Crystal, Space group, System, Method, Calculated energy gap [eV]
PbB2Se3S, No. 5, -, WC, 1.75
MgY4Se7, No. 8, +2% uniaxial deformation along [010], mBEEF, 1.28